Simulation summary

Formula  Symmetry  Functional  Result
Nd3NiGaS7  P6_3  r2SCAN  mh* (ab plane) 2.2 m₀; mh* (∥ c) 4.4 m₀
FrCeCl5  Immm  r²SCAN+U  density of states effective mass for electrons 41 m₀; conduction band effective density of states Nc at room temperature 6.6e+21 cm⁻³; ΔE to next CB 0.00 eV; effective mass (holes) 5.5 m₀; hole DOS effective mass 8.7 m₀; valence band effective density of states Nv at room temperature 6.4e+20 cm⁻³
NH4Ti(C2O4)2·2H2O  P6_422  HSE06  magnitude of the largest Ti magnetic moment within atomic spheres 0.73 Bohr magnetons
potassium hypophosphite  C2/c  r2SCAN  effective mass of electrons at an angle of 10° to [101] 0.58 m₀; effective mass of electrons at an angle of 9° to [10−1] 1.5 m₀; effective mass of electrons along the crystallographic b axis 5.7 m₀